BEEF-vdW run on AsHgSbSr2 (space group Cmc2_1, #36), (001)-plane biaxial strain: +1%, cell clamped out of plane finished: strain energy per atom = 1.623 meV per atom, average in-plane normal stress (+ tensile, − compressive) = 0.819 GPa